First-principles data

[LAK ΔSCF on r2SCAN geometries] a-InGaZnO (In:Ga:Zn = 4:1:1), O atom (of those within 4 Å) whose 1s level changes most at an O vacancy holding one H (charge -1; with two electrons trapped on metals) (remark: not checked against measurements; a learned potential made the glass; without the cell's charged background, about 0.2 eV higher per unit of positive charge; most sites may ionize in a larger cell; some sites aren't minima in HSE06; some sites include a lasting rearrangement of the glass; most sites are probably less stable than at charge +1): average O 1s chemical shift for oxygen bonded to 4 In (3 sites, relative to the mean oxygen binding energy in the defect-free film) = -0.35 eV